Compound  Space group  Case  Functional  Remark  Electron affinity [eV]
cubic double perovskite Cs2KInCl6 (110)  -  11.5 Å film  r2SCAN meta-GGA  -  2.92
InI2 (indium(I) tetraiodoindate(III))  -  (001)-oriented film, about 11 Å thick, with Br for the outermost I  HSE06 hybrid DFT  -  3.84
trigonal Ba1 O6 Pt1 Te1 (11-20)  P312  5.3 Å film  DFT (PBEsol)  doubtful: the cells may differ in a second way, such as a distortion that only some of them made, so their differences needn't come from the stated change  6.02
orthorhombic Eu1 Li1 O2 (100)  Pnma  16.9 Å film  r2SCAN meta-GGA  -  4.41
monoclinic Cl1 Na1 O2 (110)  C2/c  12.9 Å film  DFT-LDA  -  2.49
trigonal C3 Si2 Ti1 (11-20)  P3m1  9.4 Å film  HSE06 hybrid DFT  -  3.61
SrAu2SnS4  I222  (010) surface, 19.0 Å film  r2SCAN meta-GGA  -  4.08
orthorhombic Cu2 Se4 Sn1 Tl2 (110)  Fmm2  16.0 Å film  SOGGA  doubtful: the cells may differ in a second way, such as a distortion that only some of them made, so their differences needn't come from the stated change  4.45
SrP2  P21/c  (001) surface, 8.9 Å film  HSE06 hybrid DFT  doubtful: the cells may differ in a second way, such as a distortion that only some of them made, so their differences needn't come from the stated change  2.95
tetragonal S2 Te3 Zn5 (100)  I-4m2  8.2 Å film  r2SCAN+rVV10  -  3.43
orthorhombic Ge1 K1 N1 O1 (100)  Pca21  14.4 Å film  HSE06 hybrid DFT  -  1.75
AuGaS2  Cc  (010) surface, 16.8 Å film  DFT (PBEsol)  -  4.34
SmOBr  P4/nmm  (100) surface, 3.9 Å film  r2SCAN meta-GGA  -  5.65
LuAlO3  Pnma  (001) surface, 5.1 Å film  r2SCAN meta-GGA  -  2.03
trigonal Ga3 N1 P1 Sb1 (11-20)  P3m1  7.5 Å film  DFT (PBEsol)  -  4.39
Pb2CdSn2S5  R-3m  (11-20) surface, 8.1 Å film  HSE03  -  3.24